| compound | system | theory | remark | result |
|---|---|---|---|---|
| H-covered Si(001)-2×1, strained by −3.0% in its plane | reaction H* + H* → H2(g) (recombinative desorption) at neighbouring atoms of two dimers in one row (Si-H and Si-H), 2.22 nm² cell | transition-state theory on ωB97M-V//r²SCAN+rVV10 | r2SCAN+rVV10 missed its lab check on barriers | log k (base 10, s⁻¹), 400 °C -6.5; log k (base 10, s⁻¹), 600 °C -1.7; log k (base 10, s⁻¹), 800 °C 1.4; log k (base 10, s⁻¹), 1000 °C 3.4 |
| clean Si0.5Ge0.5(001)-2×1, strained to the lattice of Si (−2.0%) | reaction PH3(g) → PH2* + H* (dissociative adsorption) at the two atoms of one dimer (bare Ge and bare Ge), 2.36 nm² cell | transition-state theory on rev-vdW-DF2//r²SCAN+rVV10 | r2SCAN+rVV10 missed its lab check on barriers; one random arrangement of the alloy; the adsorbed state is at another site | log10 k_ads→TS (k in s⁻¹) at 400 °C 3.9; log10 k_ads→TS (k in s⁻¹) at 600 °C 5.9; log10 k_ads→TS (k in s⁻¹) at 800 °C 7.1; log10 k_ads→TS (k in s⁻¹) at 1000 °C 8.0 |
| fluorinated α-Al2O3(0001), with 10.2 F per nm² | ligand transfer F* + AlCl(CH3)2 → Cl* + AlF(CH3)2, which hands Cl to a top Al atom (originally bonded to 2 O and 2 F), 1.37 nm² cell | transition-state theory on RPBE//r²SCAN+rVV10 | r2SCAN+rVV10 missed its lab check on barriers; a higher saddle may lie on the way; a lower path may exist; the products lie above the transition state; the starting site has a lower form | log10 k_ads→TS (s⁻¹) at 150 °C, adsorbed state as reactant 9.6; log10 k_ads→TS (s⁻¹) at 250 °C, adsorbed state as reactant 10.1; log10 k_ads→TS (s⁻¹) at 350 °C, adsorbed state as reactant 10.5 |
| Br-covered Mo(110) (3.6 Br atoms per nm² on the terrace) | etch step *MoBr3 + *Br → MoBr4(g) (the Mo is an adatom, and takes Br from the terrace), periodic surface cell, 1.12 nm² in area | transition-state theory on rev-vdW-DF2//r²SCAN+rVV10 | not checked against measurements; the products lie above the transition state | common logarithm of the elementary-step rate constant in s⁻¹ at 25 °C, referenced to an intermediate 7.3; common logarithm of the elementary-step rate constant in s⁻¹ at 250 °C, referenced to an intermediate 9.4; common logarithm of the elementary-step rate constant in s⁻¹ at 600 °C, referenced to an intermediate 10.5 |
| clean germanium-terminated silicon (001) surface, 2×1 | reaction S (adatom) + Ge (top layer) → S (top layer) + Ge (adatom) (an adatom's exchange into the top layer), slab model with a 2.36 nm² lateral cell | transition-state theory on HSE06-D3(BJ)//r²SCAN+rVV10 | not checked against measurements; a spin crossing wasn't calculated; its electronic state is in doubt | log k (base 10, s⁻¹), 400 °C 4.8; log k (base 10, s⁻¹), 600 °C 6.7; log k (base 10, s⁻¹), 800 °C 7.9; log k (base 10, s⁻¹), 1000 °C 8.8 |
| hydroxylated ZnO (wurtzite) (0001), 5.6 bridging OH/nm^2 | reaction O-H* + O-GaEt2* → (O)2GaEt* + C2H6 (later ligand exchange; following O-H* + GaEt3 → O-GaEt2* + C2H6; the grafted Ga is bonded to one O and one OH of the surface), slab model with a 1.08 nm² lateral cell | transition-state theory on HSE06-D3(BJ)//r²SCAN+rVV10 | r2SCAN+rVV10 missed its lab check on barriers; may be largely strain; the polar slab has an unscreened field | log k (base 10, s⁻¹), 100 °C -4.3; log k (base 10, s⁻¹), 200 °C -0.7; log k (base 10, s⁻¹), 300 °C 1.7; log k (base 10, s⁻¹), 400 °C 3.3 |
| 2×1-reconstructed clean Si(001) surface at −1.5% biaxial in-plane strain | reaction Sb (second layer) + Si (top layer) → Sb (top layer) + Si (second layer) (direct exchange between the top two layers; the two bonded atoms swap places directly, with no adatom or vacancy to help), slab model with a 2.29 nm² lateral cell | transition-state theory on rev-vdW-DF2//r²SCAN+rVV10 | not checked against measurements | log k (base 10, s⁻¹), 400 °C 9.6; log k (base 10, s⁻¹), 600 °C 10.5; log k (base 10, s⁻¹), 800 °C 11.0; log k (base 10, s⁻¹), 1000 °C 11.4 |
| (10-10) surface of β-Si3N4 covered by 4.5 NH2 and 4.5 NH per nm² | reaction N-H* + Hf(NMe2)4 → N-Hf(NMe2)3* + HNMe2 (first ligand exchange), slab model with a 1.32 nm² lateral cell | transition-state theory on r²SCAN+rVV10 | this method missed its lab check on barriers | log10 k_ads→TS (k in s⁻¹) at 100 °C 9.7; log10 k_ads→TS (k in s⁻¹) at 200 °C 10.3; log10 k_ads→TS (k in s⁻¹) at 300 °C 10.7; log10 k_ads→TS (k in s⁻¹) at 400 °C 11.0 |
| otherwise H-covered GaN(0001) | reaction CH3* + H* → CH4(g) (recombinative desorption) at two neighbouring top atoms (Ga-CH3 and Ga-H), H on three top atoms in four, 1.05 nm² cell | transition-state theory on r²SCAN+rVV10 | this method missed its lab check on barriers | log k (base 10, s⁻¹), 700 °C 0.1; log k (base 10, s⁻¹), 900 °C 2.3; log k (base 10, s⁻¹), 1100 °C 3.9 |
| OH-terminated α-cristobalite SiO2(101) with 4.9 OH nm⁻² as single silanols | reaction O-H* + SiH2I2 → O-SiHI2* + H2 (first ligand exchange), simulation box cross-sectional area: 1.63 nm2 | transition-state theory on rev-vdW-DF2//r²SCAN+rVV10 | r2SCAN+rVV10 missed its lab check on barriers | log10 surface reaction rate constant (s⁻¹, from the adsorbed state, 300 °C) 0.1; log10 surface reaction rate constant (s⁻¹, from the adsorbed state, 400 °C) 1.8 |
| otherwise H-covered Ge(001)-2×1 | reaction SiH3* + H* → SiH2* + H2(g) (elimination from an adsorbed fragment; the group's H leaves with the other site's H) at the two atoms of one dimer (Ge-SiH3 and Ge-H), 2.56 nm² cell | transition-state theory on RPBE//r²SCAN+rVV10 | not checked against measurements; a spin crossing wasn't calculated | log k (base 10, s⁻¹), 300 °C -3.1; log k (base 10, s⁻¹), 400 °C -0.3; log k (base 10, s⁻¹), 500 °C 1.8 |
| H:Si(001)-2×1 with one P atom paired with the first atom in its dimer | reaction H* + H* → H2(g) (recombinative desorption) at neighbouring atoms of two dimers in one row (Si-H and Si-H), no H bonded to P, surface unit cell of 2.36 nm² | transition-state theory on RPBE//r²SCAN+rVV10 | r2SCAN+rVV10 missed its lab check on barriers | log k (base 10, s⁻¹), 400 °C -1.4; log k (base 10, s⁻¹), 600 °C 2.2; log k (base 10, s⁻¹), 800 °C 4.5; log k (base 10, s⁻¹), 1000 °C 6.0 |
| O-covered Pt(111) (8.4 O atoms per nm² on the terrace) | etch step *PtO + *O → PtO2(g) (the Pt is an adatom, and takes O from the terrace), periodic surface cell, 1.07 nm² in area | transition-state theory on r²SCAN+rVV10 | not checked against measurements; the products lie above the transition state; the saddle may be that of another motion | base-10 logarithm of the rate constant over the barrier, in s⁻¹, at 25 °C 4.5; base-10 logarithm of the rate constant over the barrier, in s⁻¹, at 250 °C 8.1; base-10 logarithm of the rate constant over the barrier, in s⁻¹, at 600 °C 10.1 |
| H-passivated Al0.25Ga0.75N(0001) (2×2) surface with N adatoms | reaction Mg(C5H5)2(g) + H* → MgC5H5* + C5H6(g) (exchange with a surface group; the molecule's C atom bonds to the surface group's H atom, and the rest of the molecule stays on the surface) at a surface N adatom, slab model with a 1.04 nm² lateral cell | transition-state theory on rev-vdW-DF2//r²SCAN+rVV10 | not checked against measurements; a higher saddle may lie on the way; one random arrangement of the alloy; the products lie above the transition state; the saddle covers only a later part of the step | log10 k_IS→TS (k in s⁻¹, IS = start of the path) at 700 °C 7.1; log10 k_IS→TS (k in s⁻¹, IS = start of the path) at 900 °C 8.1; log10 k_IS→TS (k in s⁻¹, IS = start of the path) at 1100 °C 8.8 |
| bare Ru(0001) | reaction W(CO)6 → W(CO)5* + CO* (dissociative adsorption), 1.01 nm² cell | transition-state theory on r²SCAN+rVV10 | this method missed its lab check on barriers; a lower path may exist | log k (base 10, s⁻¹) relative to an intermediate as the starting state, T = 100 °C 9.3; log k (base 10, s⁻¹) relative to an intermediate as the starting state, T = 200 °C 10.0; log k (base 10, s⁻¹) relative to an intermediate as the starting state, T = 300 °C 10.5; log k (base 10, s⁻¹) relative to an intermediate as the starting state, T = 400 °C 10.8 |
| otherwise unpassivated GaAs(110) surface | reaction H* + H* → H2(g) (recombinative desorption) at two top atoms that surface each other across a trough (Ga-H and As-H), slab model with a 1.35 nm² lateral cell | transition-state theory on rev-vdW-DF2//r²SCAN+rVV10 | r2SCAN+rVV10 missed its lab check on barriers | log k (base 10, s⁻¹), 400 °C 9.5; log k (base 10, s⁻¹), 550 °C 10.1; log k (base 10, s⁻¹), 700 °C 10.6 |
| Si(001)-(2×1):H with a single Sn atom directly beneath the reaction site | reaction H* + H* → H2(g) (recombinative desorption) at neighbouring atoms of two dimers in one row (Si-H and Si-H), slab model with a 2.36 nm² lateral cell | transition-state theory on r²SCAN+rVV10 | this method missed its lab check on barriers | log k (base 10, s⁻¹), 400 °C -2.4; log k (base 10, s⁻¹), 600 °C 1.6; log k (base 10, s⁻¹), 800 °C 4.1; log k (base 10, s⁻¹), 1000 °C 5.8 |
| clean W(110) | reaction Cl* + SiMe3* → SiMe3Cl (ligand's removal by a reducing agent's fragment; following SiMe3Cl → SiMe3* + Cl*; the grafted Si is bonded to three W of the surface), slab model with a 1.13 nm² lateral cell | transition-state theory on rev-vdW-DF2//r²SCAN+rVV10 | not checked against measurements; a higher saddle may lie on the way; the products lie above the transition state | log k (base 10, s⁻¹), 100 °C -13.2; log k (base 10, s⁻¹), 200 °C -7.3; log k (base 10, s⁻¹), 300 °C -3.6; log k (base 10, s⁻¹), 400 °C -0.9 |
| hydrogen-covered 4H-SiC(000-1) | reaction H* + H* → H2(g) (recombinative desorption) at two neighbouring top atoms (C-H and C-H), slab model with a 0.98 nm² lateral cell | transition-state theory on rev-vdW-DF2//r²SCAN+rVV10 | r2SCAN+rVV10 missed its lab check on barriers; a spin crossing wasn't calculated | log k (base 10, s⁻¹), 1100 °C -0.6; log k (base 10, s⁻¹), 1350 °C 1.7; log k (base 10, s⁻¹), 1600 °C 3.5 |
| clean Rh(111) | reaction WCl5 → WCl4* + Cl* (dissociative adsorption), slab model with a 0.99 nm² lateral cell | transition-state theory on r²SCAN+rVV10 | this method missed its lab check on barriers; r2SCAN+rVV10's magnetism here may be an artefact | log10 k_ads→TS (k in s⁻¹) at 100 °C 10.5; log10 k_ads→TS (k in s⁻¹) at 200 °C 11.0; log10 k_ads→TS (k in s⁻¹) at 300 °C 11.3; log10 k_ads→TS (k in s⁻¹) at 400 °C 11.5 |
| hydroxylated (001) surface of anatase TiO2 with 4.7 terminal OH per nm² | etch step *Ti + *OH + HF(g) + H2O(g) → *Ti-F + H2O(g) + H2O(g) (HF turning OH into H2O, with H2O as the proton's relay), periodic surface cell, 1.28 nm² in area | transition-state theory on HSE06-D3(BJ)//r²SCAN+rVV10 | not checked against measurements; the products lie above the transition state | log10 k_ads→TS (s⁻¹) at 25 °C, adsorbed state as reactant 1.3; log10 k_ads→TS (s⁻¹) at 250 °C, adsorbed state as reactant 6.0; log10 k_ads→TS (s⁻¹) at 600 °C, adsorbed state as reactant 8.5 |
| NiAl(110), terrace coverage 1.1 Br/nm² | etch step *NiBr + *Br → NiBr2(g) (the Ni is an adatom, and takes Br from the terrace), periodic surface cell, 0.92 nm² in area | transition-state theory on RPBE//r²SCAN+rVV10 | not checked against measurements; the products lie above the transition state | base-10 logarithm of the rate constant over the barrier, in s⁻¹, at 25 °C 11.4; base-10 logarithm of the rate constant over the barrier, in s⁻¹, at 250 °C 11.9; base-10 logarithm of the rate constant over the barrier, in s⁻¹, at 600 °C 12.2 |
| clean InP(110) surface | reaction Si (adatom) + In (top layer) → Si (top layer) + In (adatom) (an adatom's exchange into the top layer), slab model with a 1.47 nm² lateral cell | transition-state theory on r²SCAN+rVV10 | not checked against measurements | log k (base 10, s⁻¹), 400 °C 8.9; log k (base 10, s⁻¹), 550 °C 9.6; log k (base 10, s⁻¹), 700 °C 10.1 |